First-principles data

Ca3Cu2Zn2P4 (P-3m1) was studied in PET-OMAD-S (machine-learned potential), where its E_form equals -0.8 eV atom⁻¹. NbIr2Al3 (P4/mmm, No. 123) was studied in DFT (PBEsol), where its E_form equals -0.7 eV atom⁻¹. Pd2AuCoSn4 (P-3m1) was studied in LAK (remark: doubtful: it includes the strain energy of another functional's geometry), where its E_form equals 0.0 eV atom⁻¹. Within HSE06 hybrid DFT, RhGa2Al6 (P-62m, No. 189) is found to have an E_form of -0.3 eV atom⁻¹. Within DFT-LDA, B4P3Bi (Amm2, No. 38) is found to have an E_form of 0.0 eV atom⁻¹. Within DFT (PBEsol), TaNb4CrC3 (Cm, No. 8) is found to have an E_form of -0.5 eV atom⁻¹. Within r2SCAN meta-GGA, NaAg2InCl6 (R3, No. 146) is found to have an E_form of -1.2 eV atom⁻¹. BaLaP2O8 (P-3m1, No. 164) was studied in MACE-MPA-0 (machine-learned potential), where its E_form equals -2.9 eV atom⁻¹.